Computed values

Compound & Space group & Functional & Remark & Result \\
\hline
SrCdAsF & P4/nmm & r2SCAN & - & V$_{zz}$(As) 3.98 ×10²¹ V/m²; EFG asymmetry (As) 0.00; As NQCC (absolute value) 29.9 MHz; position of the highest-frequency peak in the arsenic NQR spectrum 15.0 MHz; V$_{zz}$(F) -0.56 ×10²¹ V/m²; EFG asymmetry (F) 0.00 \\
GaV$_3$O$_9$ & C2/c & HSE06 & - & computed direct band gap 4.00 eV; computed energy gap including spin-orbit interaction 3.95 eV \\
Fe$_2$CoNi$_8$ & C2/m & r2SCAN & - & g(E$_F$) 0.80 per eV per atom \\
BaSr(CO$_3$)$_2$ & C2/c & HSE06 & - & computed bandgap 6.65 eV \\
Ba$_7$Mn$_8$V$_2$O$_{10}$F$_{23}$ & Cmmm & r²SCAN+U & - & number of 5p electrons per barium atom in filled states 5.9; centroid of the occupied Ba 5p PDOS (E$_F$ = 0) -12.03 eV; number of 3d electrons per manganese atom in filled states 5.0; centroid of the occupied Mn 3d PDOS (E$_F$ = 0) -3.30 eV; number of 3d electrons per vanadium atom in filled states 2.9; centroid of the occupied V 3d PDOS (E$_F$ = 0) -4.75 eV \\
NaPuSiS4 & P-1 & r2SCAN & - & density-of-states mass of conduction electrons 10 m_e; conduction band effective density of states N$_c$ at 300 K 8.2e+20 per cm³; spacing of the two lowest conduction bands in the spin channel of the CBM 0.03 eV; energy of the opposite-spin conduction band minimum above the CBM 1.59 eV; hole effective mass 28 m_e; density-of-states mass m$_d$* for holes 10 m_e \\
SrMnGe2 & P21/m & r2SCAN & - & Bader volume averaged over Sr sites 19.6 Å³; Bader volume averaged over Mn sites 15.6 Å³; Bader volume averaged over Ge sites 27.1 Å³ \\
LaMgPd$_4$Al$_2$ & R$\bar{3}$m & r2SCAN & - & La 5d contribution to N(E$_F$) in states per eV per La atom 0.88; La 4f contribution to N(E$_F$) in states per eV per La atom 0.079; Pd 4d contribution to N(E$_F$) in states per eV per Pd atom 0.17; Al 3p contribution to N(E$_F$) in states per eV per Al atom 0.51 \\
Y$_2$Pt$_{12}$Si$_7$ & P$\bar{3}$ & r2SCAN & - & V$_{zz}$(Y) -4.15 ×10²¹ V/m²; EFG asymmetry (Y) 0.00 \\
CaCu2P2 & I4/mmm & r2SCAN & - & interband ε$_2$ averaged over 800–2500 nm 7.2 \\
CaAsI & P2$_1$/m & r²SCAN+rVV10 & - & interband ε$_2$ at 3 eV 4.5; interband ε$_2$ at 5 eV 6.7 \\
Y4InGa3 & Pmm2 & r2SCAN & - & atomic volume 25.0 Å^3/atom \\
CaLa$_5$ & P$\bar{6}$2m & r2SCAN & - & atomic volume 38.7 Å^3/atom \\
Cu$_4$AuZn$_4$ & I4/mmm & r2SCAN & - & R(450 nm) 60 %; R(550 nm) 57 %; R(633 nm) 82 %; R(650 nm) 86 % \\
Ca$_3$Au$_2$In & P4/mmm & r2SCAN & - & shear modulus G 25.2 GPa; Young's modulus 64.6 GPa; transverse contraction ratio 0.28; volumetric mass density 6.95 g cm⁻³; B 48.6 GPa; universal elastic anisotropy index 0.34 \\
Ni$_5$Sn$_7$ & I4mm & r2SCAN & - & R(450 nm) 49 %; R(550 nm) 53 %; R(633 nm) 55 %; R(650 nm) 56 % \\
DyMnO$_3$ (dysprosium manganite) & P6$_3$cm & r²SCAN+U & - & B/G 2.18; longitudinal speed of sound 6.20 km/s; speed of sound (transverse waves) 3.31 km/s; average sound velocity 3.70 km/s; θ$_D$ 475 K; minimum phonon thermal conductivity 1.3 W/mK \\
Ba$_2$AuGa & R3m & r²SCAN+rVV10 & - & resistivity–mean free path product along the worst axis 58.4 ×10⁻¹⁶ Ω m²; spin polarization of the current 0.0 % \\
CoNi2Pt4Cu & P4mm & r2SCAN & - & nearest-neighbour Ni–Pt distance 2.61 Å; nearest-neighbour Co–Pt distance 2.62 Å; nearest-neighbour Pt–Cu distance 2.65 Å \\
ZrSb & Cmcm & r2SCAN & - & magnetisation μ$_{0M}$ 0.029 T; electron spin polarisation at ε$_F$ -28 % \\
NbAu$_2$Zn & P4/mmm & r2SCAN & - & unscreened Drude plasma energy 7.11 eV; minimum Drude plasma frequency over polarization directions 5.53 eV; lowest plasmon excitation energy 11.91 eV; quasi-static Q$_{LSPR}$ (−ε$_1$/ε$_2$) at 633 nm 0.24; total solar absorptance of an opaque surface 33 %; visible transmittance T$_{vis}$ at a film thickness of 10 nm 30 % \\
C$_{15}$H$_{10}$O$_6$Zn & P2/c & HSE06 & - & computed direct band gap 3.53 eV; computed energy gap including spin-orbit interaction 3.53 eV \\
BaSc$_2$S$_4$ & Cmcm & r2SCAN & - & V$_{zz}$(Ba) -6.11 ×10²¹ V/m²; EFG asymmetry (Ba) 0.70; Ba NQCC (absolute value) 34.9 MHz; position of the highest-frequency peak in the barium NQR spectrum 18.8 MHz; V$_{zz}$(Sc) -3.09 ×10²¹ V/m²; EFG asymmetry (Sc) 0.40 \\
Ni$_4$Rh$_4$Ga & I4/mmm & r2SCAN & - & nearest-neighbour Rh–Ga distance 2.53 Å; nearest-neighbour Ni–Rh distance 2.57 Å \\
U$_2$NpN$_6$ & C2/m & r2SCAN & - & absolute value of the spin moment μ$_S$ at the Np site (SOC included) 0.92 μ_B; net μ$_{spin}$ (SOC) 0.90 μB per formula unit \\
Ti$_6$WCo$_5$ & Immm & r2SCAN & - & magnetic moment on the tungsten atom 0.05 μ_B \\
KCoMnCl6 & P1 & r²SCAN+U+rVV10 shifted to the HSE06 gap & - & computed excess of the optical onset over the energy gap 0.35 eV; direct-transition absorption onset at α = 10 × 10⁴ cm⁻¹ 2.18 eV; α at 589 nm (direct transitions only) 0.090 per μm; η$_{max}$ of an ideal 0.5 μm thick solar cell (direct transitions only) 19.2 % \\
Rh2PtSn & P4/mmm & r2SCAN & metallic, and in good metals electrons carry most of the heat & electronic thermal conductivity from the Wiedemann–Franz law at 300 K 37 W/mK; B/G 2.37; longitudinal speed of sound 5.01 km/s; speed of sound (transverse waves) 2.60 km/s; average sound velocity 2.91 km/s; θ$_D$ 348 K; minimum phonon thermal conductivity 0.92 W/mK \\
CaFeRuAs2 & I-4m2 & r2SCAN & - & bulk modulus K 80 GPa \\
MgRhPuO6 & P-31c & r2SCAN & - & effective mass of electrons 5.90 m_e \\
Sc$_3$FeAl$_3$Si$_2$ & P$\bar{6}$2m & r2SCAN & - & net magnetization 0.00 μ_B/atom \\
SrAuAl$_4$ & Cmcm & r2SCAN & - & interband ε$_2$ at 0.5 eV 72; interband ε$_2$ at 0.75 eV 47; interband ε$_2$ at 1 eV 33; interband ε$_2$ at 1.25 eV 29; interband ε$_2$ at 1.5 eV 27; interband ε$_2$ at 2 eV 27 \\